Calculated properties

Task: estimate the r2SCAN+D3(BJ) result for Hf2Ti2SnS10 in C2/m.
Answer: cell volume per atom 21.3 Å3/atom

Q: What does MACE-MPA-0 (machine-learned potential) give for NaLiMnBr2Cl2 in Pm?
A: The cell volume per atom is 25.2 Å3/atom.

Task: estimate the LDA result for Ba2SrBi2 in P-3m1.
Answer: cell volume per atom 41.7 Å3/atom

Q: What does PET-OMAD-S (machine-learned potential) give for Sc6Se2TeS3 in C2?
A: The cell volume per atom is 19.1 Å3/atom.

Q: What does PBEsol give for BaTaRhO6 in P312?
A: The cell volume per atom is 15.1 Å3/atom.

Q: What does rVV10 give for Th2S2SeH2 in R-3m?
A: The cell volume per atom is 20.9 Å3/atom.

Q: What does r2SCAN give for V2SnO6 in P-31m?
A: The cell volume per atom is 10.4 Å3/atom.

Q: What does HSE06 give for Sr4Ni2Pt6Si7Ge in I-42m?
A: The cell volume per atom is 17.9 Å3/atom.

Q: What does LDA give for Ca2Pb3As3O12Br in P63/m?
A: The cell volume per atom is 14.8 Å3/atom.

Q: What does HSE06 give for InAl2AsSb2 in Cm?
A: The cell volume per atom is 28.9 Å3/atom.

Task: estimate the PBEsol result for Sc4FeTe in C2/c.
Answer: cell volume per atom 21.2 Å3/atom

Q: What does PBEsol give for W5Ag3 in Immm?
A: The cell volume per atom is 15.9 Å3/atom.

Task: estimate the PBEsol result for Sr2MgIn2 in P4/mbm.
Answer: cell volume per atom 32.2 Å3/atom

Task: estimate the r2SCAN result for Ag2ZrCl6 in R-3.
Answer: cell volume per atom 25.2 Å3/atom

Task: estimate the PET-OMat-S (machine-learned potential) result for SnTe2 in P-3m1 (remark: doubtful: it relaxed to a cell whose proportions differ from the given one's by over 8%).
Answer: cell volume per atom 31.7 Å3/atom

Task: estimate the PBEsol result for Hf2O in Pnnm.
Answer: cell volume per atom 14.9 Å3/atom